First-principles data

Compound & Case & Functional & Remark & Transition level above valence band of amorphous Si3N4 (+2/+1) [eV] \\
\hline
a Si dangling bond (backed by three N) with Al in place of the Si near the interface of SiO2 on Si3N4 & 2.0 Å into the amorphous Si3N4 from interface 1 & r²SCAN & one site in one model; a metastable level in HSE06; the glass itself may hold the carrier; includes a wider rearrangement of the stack; the same calculation in HSE06 missed its lab check & 0.10 \\